DFT results

At the LAK on r2SCAN geometries level, an O atom (bonded to 1 In and 3 Zn; 3.66 Å from the defect) at interstitial H (charge -1; as a hydroxyl; nearest metals Zn at 2.4 Å, Zn at 2.9 Å, In at 2.9 Å, Zn at 2.9 Å and In at 3.0 Å) in amorphous oxide of In and Zn in the atomic ratio 1:3 (remark: such values missed their lab check; a learned potential made the glass; it may ionize in a larger cell; metals trap two of the electrons, and in HSE06 such forms are almost never as stable as charge +1; includes a lasting rearrangement of the glass) shows a ¹⁷O quadrupole coupling constant (C_Q) of -1.46 MHz. At the r2SCAN level, an O atom (bonded to 1 In, 2 Ga and 1 Zn; 3.72 Å from the defect) at interstitial H (charge +1; as a hydroxyl; nearest metals Zn at 2.3 Å, Zn at 2.5 Å, In at 2.6 Å, In at 2.8 Å and In at 2.8 Å) in amorphous 3:1:1 indium-gallium-zinc oxide (remark: such values missed their lab check; a learned potential made the glass; includes a lasting rearrangement of the glass) shows a ¹⁷O quadrupole coupling constant (C_Q) of 3.10 MHz and a η_Q of 0.86. According to r2SCAN, an O atom (bonded to 3 In; to 4 In without the defect; 2.65 Å from the defect) at an O vacancy (charge +2; the missing O was bonded to 3 In; nearest metals In at 2.0 Å, In at 2.3 Å, Zn at 3.3 Å, In at 3.3 Å and In at 3.6 Å) in amorphous oxide of In and Zn in the atomic ratio 2:1 (remark: such values missed their lab check; a learned potential made the glass; the structure isn't a minimum in HSE06; includes a lasting rearrangement of the glass) has a ¹⁷O quadrupole coupling constant (C_Q) of 4.99 MHz and a η_Q of 0.57. At the r2SCAN with semicore states level, an O atom (bonded to 3 In at 2.05 to 2.22 Å) in amorphous In2O3 (defect-free, quenched sample 6) (remark: such values missed their lab check; a learned potential made the glass) shows a ¹⁷O quadrupole coupling constant (C_Q) of 4.09 MHz. According to HSE06 on r2SCAN geometries, an O atom (bonded to 1 In, 1 Ga and 1 Zn; 2.57 Å from the defect) at interstitial H (charge +1; as a hydroxyl; nearest metals Ga at 2.3 Å, Ga at 2.4 Å, In at 2.8 Å, Ga at 2.9 Å and In at 3.0 Å) in amorphous In-Ga-Zn oxide (In:Ga:Zn = 1:2:1) (remark: such values missed their lab check; a learned potential made the glass; includes a lasting rearrangement of the glass) has a ¹⁷O quadrupole coupling constant (C_Q) of 4.26 MHz. According to LAK on r2SCAN geometries, an O atom (bonded to 3 In and 1 Ga; 3.20 Å from the defect) at an O vacancy holding one H (charge +1; as H on metal; the missing O was bonded to 2 In and 1 Ga; nearest metals In at 1.9 Å, Ga at 2.0 Å, In at 2.5 Å, In at 3.4 Å and In at 3.4 Å) in amorphous oxide of In and Ga in the atomic ratio 2:1 (remark: such values missed their lab check; a learned potential made the glass) has a ¹⁷O quadrupole coupling constant (C_Q) of 4.13 MHz. According to LAK on r2SCAN geometries, an O atom (bonded to 2 In and 1 Ga; 3.32 Å from the defect) at an O vacancy holding two H (charge +2; as one H on metal and a hydroxyl; the missing O was bonded to 1 In and 2 Ga; nearest metals Ga at 1.8 Å, In at 2.2 Å, Ga at 2.5 Å, Ga at 3.4 Å and Ga at 3.8 Å) in amorphous 2:3:1 indium-gallium-zinc oxide (remark: such values missed their lab check; a learned potential made the glass; the sign means little, as η is near 1) has a ¹⁷O quadrupole coupling constant (C_Q) of 3.31 MHz. According to HSE06 on r2SCAN geometries, an O atom (bonded to 1 In and 2 Ga; 3.97 Å from the defect) at an O vacancy holding one H (charge -1; as H on metal; the missing O was bonded to 3 Ga; nearest metals Ga at 2.0 Å, Ga at 2.2 Å, Ga at 2.2 Å, Ga at 3.4 Å and In at 3.5 Å) in amorphous oxide of In and Ga in the atomic ratio 1:5 (remark: such values missed their lab check; a learned potential made the glass; it may ionize in a larger cell; metals trap two of the electrons, and in HSE06 such forms are almost never as stable as charge +1) has a ¹⁷O quadrupole coupling constant (C_Q) of 5.01 MHz. At the LAK on r2SCAN geometries level, an O atom (bonded to 1 In and 2 Ga at 1.89 to 2.18 Å) in amorphous 3:2:1 indium-gallium-zinc oxide (defect-free, quenched sample 6) (remark: such values missed their lab check; a learned potential made the glass) shows a ¹⁷O quadrupole coupling constant (C_Q) of 4.07 MHz. At the r2SCAN level, an O atom (bonded to 3 In and 1 Ga; 3.02 Å from the defect) at an O vacancy holding one H (charge -1; as H on metal; the missing O was bonded to 1 In and 3 Ga; nearest metals In at 1.5 Å, Ga at 1.7 Å, Ga at 2.1 Å, Ga at 2.7 Å and Ga at 3.0 Å) in amorphous oxide of In and Ga in the atomic ratio 1:1 (remark: such values missed their lab check; a learned potential made the glass; metals trap two of the electrons, and in HSE06 such forms are almost never as stable as charge +1; includes a lasting rearrangement of the glass) shows a ¹⁷O quadrupole coupling constant (C_Q) of 4.47 MHz and a η_Q of 0.07. According to r2SCAN, an O atom (bonded to 1 In, 1 Ga and 2 Zn; 2.56 Å from the defect) at an O vacancy with one H 2.9 Å away (charge -1; as H on metal; the missing O was bonded to 1 Ga and 2 Zn; the metals nearest to the vacant site are Ga at 1.5 Å, Zn at 1.7 Å, Zn at 1.8 Å, Zn at 2.7 Å and Ga at 3.3 Å) in amorphous 1:3:6 indium-gallium-zinc oxide (remark: such values missed their lab check; a learned potential made the glass; metals trap two of the electrons, and in HSE06 such forms are almost never as stable as charge +1) has a ¹⁷O quadrupole coupling constant (C_Q) of -2.60 MHz and a η_Q of 0.46. According to LAK on r2SCAN geometries, an O atom (bonded to 1 In, 1 Ga and 1 Zn; to 1 In, 1 Ga and 2 Zn without the defect; 3.46 Å from the defect) at an O vacancy (charge +2; the missing O was bonded to 1 In and 2 Ga; nearest metals Ga at 1.8 Å, In at 2.4 Å, Ga at 2.7 Å, Ga at 3.2 Å and In at 3.6 Å) in amorphous In-Ga-Zn oxide (In:Ga:Zn = 1:1:2) (remark: such values missed their lab check; a learned potential made the glass) has a ¹⁷O quadrupole coupling constant (C_Q) of 4.99 MHz.